First-principles data

DD-PBE0 on HSE06 geometries run on alpha-quartz silica, O–P complex (O_{i}–P_{Si}), charge 0, spin 1/2, about C2 symmetry, nucleus: Si with 4 O at 1.60 to 1.64 Å, 4.04 Å from the atom with the most spin, mean of 2 alike (remark: the isotropic part lacks core polarization) finished: isotropic part of the ²⁹Si hyperfine tensor = 0.27 MHz, ²⁹Si dipolar hyperfine coupling T (A∥ = a_iso + 2T) = -0.23 MHz